Calculated properties

HfO2 (Pca21), Mg on Hf's site next to Ti on Hf's site, in its lowest form at each charge
functional: DD-r2SCAN
remark: the pair may not be bound; not checked against measurements
relaxation volume (charge -3, Fermi level at the valence band top): 3.5 Å³
relaxation volume (charge -3, Fermi level at the conduction band bottom): -1.9 Å³